Calculated properties

* amine-functionalized monoclinic HfO₂(001) bearing 3.8 bridging NH₂ and 3.8 bridging OH groups per square nanometer, reaction O-H* + Ru(EtCp)2 → O-Ru(EtCp)* + EtCpH (Ru(EtCp)2 = bis(ethylcyclopentadienyl)ruthenium), cell footprint 1.06 nm²: r2SCAN+rVV10 (remark: not checked against measurements; the slab has a lower form) ΔE_rxn (separated reactants → adsorbed products) 0.56 eV, reaction energy from the separated reactants to the separated products 1.53 eV, gaseous product desorption energy 0.97 eV